Calculations on ordered NbCoGe0.5Si0.5 (Pmc21, no. 26) (at 12 GPa) with PBEsol yield a D(E) averaged from about 0.4 eV below to about 0.4 eV above EF of 0.529 states/eV per atom. Calculations on ordered Nb0.5Ta0.5CuAl2 (C2, no. 5) with BEEF-vdW yield a D(E) averaged from about 0.4 eV below to about 0.4 eV above EF of 0.695 states/eV per atom. Calculations on TaSi2C3 (P3m1, no. 156) (at 6 GPa) with LDA yield a D(E) averaged from about 0.4 eV below to about 0.4 eV above EF of 0.213 states/eV per atom. With mTASK, we obtain for ZrNbFe2P2 (Pmn21, no. 31) ([001], [010] shear strain component = +4.5%) (remark: doubtful: the average over energy may be far from the value at the Fermi level itself, and can even change the other way) a D(E) averaged from about 0.4 eV below to about 0.4 eV above EF of 0.535 states/eV per atom. Calculations on CrCo3Sb4 (P-3m1, no. 164) (↑↑↓ spin order) with r2SCAN yield a D(E) averaged from about 0.4 eV below to about 0.4 eV above EF of 0.580 states/eV per atom, a spin polarisation of the electronic states near the Fermi level of 1.34 % and a max. atomic spin moment ms of 3.106 μB. Calculations on AgMnTe2 (Cm, no. 8) with r2SCAN yield a D(E) averaged from about 0.4 eV below to about 0.4 eV above EF of 0.463 states/eV per atom and a max. atomic spin moment ms of 4.076 μB. With r2SCAN+rVV10, we obtain for Hf4TiSe8Te2 (P3m1) a D(E) averaged from about 0.4 eV below to about 0.4 eV above EF of 0.245 states/eV per atom. With HSE12s, we obtain for AgPtB (P-3m1, no. 164) (uniaxial strain ∥ [11-20]: -3%) (remark: doubtful: the cells may differ in a second way, such as a distortion that only some of them made, so their differences needn't come from the stated change) a D(E) averaged from about 0.4 eV below to about 0.4 eV above EF of 0.311 states/eV per atom.